DFT results

Q: What does HSE06 give for interstitial Ru in zinc-blende GaSb (F-43m)?
A: The distance from the Ru atom to its nearest neighbour, Ga (charge 0) is 2.60 Å.

Task: estimate the HSE06 result for ruthenium in an interstitial position (Ru(i)) in zinc-blende gallium arsenide (F-43m).
Answer: distance from the Ru atom to its nearest neighbour, Ga (charge +2) 2.56 Å, distance from the Ru atom to its nearest neighbour, Ga (charge +1) 2.53 Å and distance from the Ru atom to its nearest neighbour, Ga (charge 0) 2.52 Å